Calculated properties

Calculations on monoclinic PtSnSe₄ (No. 12) (at 600 K) with r2SCAN+rVV10 yield an a-axis lattice thermal conductivity of 1.3 W/m·K, a lattice thermal conductivity κl in the b direction of 12 W/m·K and a κL,c of 10 W/m·K. Calculations on monoclinic BiAlS₃ (No. 14) (at 300 K) with r2SCAN+rVV10 yield an a-axis lattice thermal conductivity of 1.8 W/m·K, a lattice thermal conductivity κl in the b direction of 2.4 W/m·K and a κL,c of 1.2 W/m·K. With r2SCAN+U, we obtain for orthorhombic GeVO₄ (No. 65) (at 600 K) a phonon thermal conductivity of 13 W/m·K, an isotope-pure lattice thermal conductivity (LTC) of 13 W/m·K, a κL at 100 nm grain size of 9.6 W/m·K, a thermal diffusivity α (lattice only) of 3.2 mm²/s, an isochoric volumetric heat capacity of 3.92 MJ/(m³ K) and an anharmonic phonon line width in % of frequency (heat-capacity-weighted average) of 3.1. With r2SCAN+U, we obtain for trigonal BiMnInO₆ (No. 163) (at 600 K) an a-axis lattice thermal conductivity of 4.8 W/m·K, a lattice thermal conductivity κl in the b direction of 4.8 W/m·K and a κL,c of 4.6 W/m·K. Calculations on hexagonal BaYSi₄N₇ (No. 186) (at 300 K) with DFT-r2SCAN yield an a-axis lattice thermal conductivity of 10 W/m·K, a lattice thermal conductivity κl in the b direction of 10 W/m·K and a κL,c of 12 W/m·K. Calculations on rhombohedral KNiP₃O₉ (No. 146) (at 600 K) with r2SCAN+U yield a phonon thermal conductivity of 1.8 W/m·K, an isotope-pure lattice thermal conductivity (LTC) of 1.8 W/m·K, a κL at 100 nm grain size of 1.6 W/m·K, a thermal diffusivity α (lattice only) of 0.76 mm²/s, an isochoric volumetric heat capacity of 2.41 MJ/(m³ K) and an anharmonic phonon line width in % of frequency (heat-capacity-weighted average) of 3.8. Calculations on scheelite-type SrMoO₄ (at 600 K) with DFT-r2SCAN yield an a-axis lattice thermal conductivity of 2.1 W/m·K, a lattice thermal conductivity κl in the b direction of 2.1 W/m·K and a κL,c of 1.9 W/m·K. Calculations on cubic HfTi₃N₄ (No. 221) (at 600 K) with DFT-r2SCAN (remark: metallic, and in good metals electrons carry most of the heat; by r2SCAN, their part is 34 W/(m K) at 300 K; the lattice part leaves out scattering by electrons, so may be too high) yield a phonon thermal conductivity of 11 W/m·K, an isotope-pure lattice thermal conductivity (LTC) of 11 W/m·K, a κL at 100 nm grain size of 6.6 W/m·K, a thermal diffusivity α (lattice only) of 2.9 mm²/s, an isochoric volumetric heat capacity of 3.80 MJ/(m³ K) and an anharmonic phonon line width in % of frequency (heat-capacity-weighted average) of 3.6. With DFT-r2SCAN, we obtain for rutile MgF2 (P42/mnm) (at 600 K) a phonon thermal conductivity of 10 W/m·K, an isotope-pure lattice thermal conductivity (LTC) of 10 W/m·K, a κL at 100 nm grain size of 8.9 W/m·K, a thermal diffusivity α (lattice only) of 2.8 mm²/s, an isochoric volumetric heat capacity of 3.60 MJ/(m³ K) and an anharmonic phonon line width in % of frequency (heat-capacity-weighted average) of 3.0. Calculations on monoclinic ZnTeO₄ (No. 13) (at 600 K) with DFT-r2SCAN yield an a-axis lattice thermal conductivity of 3.2 W/m·K, a lattice thermal conductivity κl in the b direction of 2.7 W/m·K and a κL,c of 3.5 W/m·K. With DFT-r2SCAN, we obtain for AlTaO4 (I41md) (at 600 K) an a-axis lattice thermal conductivity of 5.0 W/m·K, a lattice thermal conductivity κl in the b direction of 5.0 W/m·K and a κL,c of 4.8 W/m·K. Calculations on BaSr2AlO4F (I4/mcm) (at 600 K) with DFT-r2SCAN yield an a-axis lattice thermal conductivity of 1.8 W/m·K, a lattice thermal conductivity κl in the b direction of 1.8 W/m·K and a κL,c of 1.9 W/m·K. Calculations on AlN (Fm-3m) (at 600 K) with DFT-r2SCAN yield a phonon thermal conductivity of 31 W/m·K, an isotope-pure lattice thermal conductivity (LTC) of 31 W/m·K, a κL at 100 nm grain size of 21 W/m·K, a thermal diffusivity α (lattice only) of 7.1 mm²/s, an isochoric volumetric heat capacity of 4.43 MJ/(m³ K) and an anharmonic phonon line width in % of frequency (heat-capacity-weighted average) of 2.1. Calculations on monoclinic Sr₂ErRuO₆ (No. 14) (at 300 K) with DFT-r2SCAN yield a phonon thermal conductivity of 3.3 W/m·K, an isotope-pure lattice thermal conductivity (LTC) of 3.4 W/m·K, a κL at 100 nm grain size of 2.6 W/m·K, a thermal diffusivity α (lattice only) of 1.3 mm²/s, an isochoric volumetric heat capacity of 2.50 MJ/(m³ K) and an anharmonic phonon line width in % of frequency (heat-capacity-weighted average) of 2.7. Calculations on orthorhombic Ca₅Zr₃F₂₂ (No. 18) (at 300 K) with DFT-r2SCAN yield an a-axis lattice thermal conductivity of 1.6 W/m·K, a lattice thermal conductivity κl in the b direction of 1.5 W/m·K and a κL,c of 1.2 W/m·K. Calculations on In2SiO5 (Pnnm) (at 600 K) with DFT-r2SCAN yield an a-axis lattice thermal conductivity of 2.4 W/m·K, a lattice thermal conductivity κl in the b direction of 3.5 W/m·K and a κL,c of 3.5 W/m·K. With DFT-r2SCAN, we obtain for alpha-Li₃BO₃ (at 600 K) a phonon thermal conductivity of 3.8 W/m·K, an isotope-pure lattice thermal conductivity (LTC) of 3.9 W/m·K, a κL at 100 nm grain size of 3.4 W/m·K, a thermal diffusivity α (lattice only) of 0.92 mm²/s, an isochoric volumetric heat capacity of 4.14 MJ/(m³ K) and an anharmonic phonon line width in % of frequency (heat-capacity-weighted average) of 6.1. With DFT-r2SCAN, we obtain for rhombohedral BaPtF (No. 166) (at 300 K) a phonon thermal conductivity of 6.3 W/m·K, an isotope-pure lattice thermal conductivity (LTC) of 6.4 W/m·K, a κL at 100 nm grain size of 3.9 W/m·K, a thermal diffusivity α (lattice only) of 3.7 mm²/s, an isochoric volumetric heat capacity of 1.72 MJ/(m³ K) and an anharmonic phonon line width in % of frequency (heat-capacity-weighted average) of 2.4. Calculations on monoclinic NiV₂O₆ (No. 15) (at 300 K) with r2SCAN+U yield an a-axis lattice thermal conductivity of 2.8 W/m·K, a lattice thermal conductivity κl in the b direction of 3.0 W/m·K and a κL,c of 4.6 W/m·K. With r2SCAN+U, we obtain for SrCr2F6 (C2/m) (at 300 K) an a-axis lattice thermal conductivity of 1.4 W/m·K, a lattice thermal conductivity κl in the b direction of 1.9 W/m·K and a κL,c of 1.7 W/m·K. Calculations on triclinic KSbSeS (No. 2) (at 300 K) with r2SCAN+rVV10 yield an a-axis lattice thermal conductivity of 1.3 W/m·K, a lattice thermal conductivity κl in the b direction of 1.3 W/m·K and a κL,c of 1.8 W/m·K. Calculations on monoclinic AuSbO₃ (No. 12) (at 600 K) with DFT-r2SCAN yield an a-axis lattice thermal conductivity of 7.0 W/m·K, a lattice thermal conductivity κl in the b direction of 4.8 W/m·K and a κL,c of 7.7 W/m·K. Calculations on trigonal Lu₂O₂S (No. 164) (at 300 K) with DFT-r2SCAN yield a phonon thermal conductivity of 15 W/m·K, an isotope-pure lattice thermal conductivity (LTC) of 15 W/m·K, a κL at 100 nm grain size of 8.4 W/m·K, a thermal diffusivity α (lattice only) of 6.6 mm²/s, an isochoric volumetric heat capacity of 2.27 MJ/(m³ K) and an anharmonic phonon line width in % of frequency (heat-capacity-weighted average) of 1.1. With DFT-r2SCAN, we obtain for monoclinic NiRuSe₄ (No. 14) (at 600 K) an a-axis lattice thermal conductivity of 4.5 W/m·K, a lattice thermal conductivity κl in the b direction of 5.3 W/m·K and a κL,c of 5.3 W/m·K.